When the etch step (*Si)3Si• + HCl(g) → (*Si)3SiCl + H(g) (the dangling bond taking Cl from HCl) on Si(111):F with one F per top Si (simulation cell with a 1.15 nm² cross-section parallel to the surface) is calculated with rev-vdW-DF2//r2SCAN+rVV10 (remark: r2SCAN+rVV10 missed its lab check on barriers; semilocal DFT tends to lower or remove radicals' barriers), the intrinsic activation energy (relative to the adsorbed reactant) is 0.82 eV, the ΔE<sub>TS</sub> (relative to the separated reactants) is 0.57 eV and the reverse barrier from the adsorbed products is 0.11 eV.
When the reaction O-SiMe2(NMe2)* + MeOH → O-SiMe2(OMe)* + HNMe2 (co-reactant's ligand exchange; following O-H* + SiMe2(NMe2)2 → O-SiMe2(NMe2)* + HNMe2; the grafted Si is bonded to one O of the surface) on α-cristobalite SiO2(101) with 4.9 single silanols per nm² (1.63 nm² cell) is calculated with ωB97M-V//r2SCAN+rVV10 (remark: r2SCAN+rVV10 missed its lab check on barriers; a higher saddle may lie on the way), the activation barrier from the adsorbed state is 1.21 eV and the energy of the transition state above the separated reactants is 0.45 eV.
We ran optB88-vdW//r2SCAN+rVV10 on the reaction Ru(dmbd)(CO)2* + H2 → Ru(dmbd)(CO)2(H2) (which leaves the surface) on amorphous Si3N4 with 4.3 NH2 and 4.3 NH per nm², carrying the product of Ru(dmbd)(CO)3 → Ru(dmbd)(CO)2* + CO (cell footprint 1.16 nm²) (remark: not checked against measurements; its edge-sharing tetrahedra may be unusually reactive; one patch of a glass that a learned potential made; the slab has a lower form) and found that its E<sub>a</sub> from the adsorbed state is 1.07 eV, its saddle-point energy relative to the isolated reactants is 0.97 eV, its reaction energy with the products still adsorbed, referenced to the separated reactants is 0.47 eV, its ΔE, separated reactants → separated products is 1.25 eV and its E<sub>des</sub> of the gaseous product is 0.78 eV.
We ran RPBE//r2SCAN+rVV10 on the reaction SiH4(g) → SiH3* + H* (dissociative adsorption) at the two atoms of one dimer (bare Si and bare Si) on clean Si<sub>0.75</sub>Ge<sub>0.25</sub>(001)-(2×1) strained to Si (−1.0%) (cell cross-section 2.36 nm² parallel to the surface) (remark: r2SCAN+rVV10 missed its lab check on barriers; one random arrangement of the alloy) and found that its activation barrier from the adsorbed state is 0.38 eV, its energy of the transition state above the separated reactants is 0.37 eV and its reverse activation energy is 1.98 eV.
When the reaction BuCCH → C6H9* + H* (by C-H scission; BuCCH = 1-hexyne) on bare W(110) surface (cell footprint 1.13 nm²) is calculated with rev-vdW-DF2//r2SCAN+rVV10 (remark: r2SCAN+rVV10 missed its lab check on barriers), the E<sub>a</sub> from the adsorbed state is 1.13 eV and the saddle-point energy relative to the isolated reactants is -3.48 eV.
We ran HSE06-D3(BJ)//r2SCAN+rVV10 on the ligand transfer O* + SOCl2 → O-SOCl* + Cl*, which hands Cl to a top Hf atom (originally bonded to 6 O) on m-HfO<sub>2</sub>(-111), clean surface (simulation cell with a 1.31 nm² cross-section parallel to the surface) (remark: not checked against measurements; a higher saddle may lie on the way; the ligand ends on another atom; the saddle covers only a later part of the step) and found that its intrinsic activation energy (relative to the adsorbed reactant) is 0.10 eV, its ΔE<sub>TS</sub> (relative to the separated reactants) is -1.24 eV and its overall barrier (largest rise from any state to a later one) is 0.10 eV.
When the reaction C4H4N* + H2 → pyrrole + H* at a full inhibitor layer of pyrrole (bound by pyrrole → C4H4N* + ½ H2; 4.0 per nm²) on bare Cu(111) surface (cell footprint 1.48 nm²) is calculated with optB88-vdW//r2SCAN+rVV10 (remark: r2SCAN+rVV10 missed its lab check on layers' densities and losses), the E<sub>a</sub> from the adsorbed state is 0.96 eV, the saddle-point energy relative to the isolated reactants is 0.86 eV, the reaction energy with the products still adsorbed, referenced to the separated reactants is -0.60 eV, the ΔE, separated reactants → separated products is 0.34 eV, the ΔE<sub>rxn</sub> (separated reactants → separated products, surface annealed) is 0.20 eV and the E<sub>des</sub> of the gaseous product is 0.95 eV.
We ran RPBE//r2SCAN+rVV10 on the reaction Ge-H* + MoO2Cl2 → Ge-Cl* + MoHO2Cl (ligand's swap with surface hydrogen) on Ge(100)-(2×1), with one H on each dimer atom (1.28 nm² cell) (remark: not checked against measurements) and found that its activation barrier from the adsorbed state is 0.93 eV, its energy of the transition state above the separated reactants is 1.32 eV, its reverse barrier from the adsorbed products is 0.13 eV and its E<sub>a</sub>,overall incl. desorption (largest energy increase from any state to a later one) is 1.32 eV.